Computed values

compound; space group; functional; formation enthalpy [eV per atom]
tetragonal Ag2MnI4; I-42m; r2SCAN+U; -0.53